Within PBEsol ΔSCF on r2SCAN+rVV10 geometries, a surface Hf atom (bonded to 6 O; 0.9 Å below the adsorbate-free surface's top heavy atom) beside reacted iPrOH (split into C3H7O (on Hf) and H (on O)) on clean (001)-oriented monoclinic HfO2 surface (coverage 0.95 per nm²) (remark: its lab check passed, but had no case like this; the surface is metastable, as it has a lower form; its calibration, in a metal, may not carry over; other products may be lower; less sure for a transition metal in a compound) is found to have a Hf 4f7/2 core-level binding energy (CLBE, from the surface's pre-adsorption vacuum level, aligned to one measured peak) of 21.86 eV.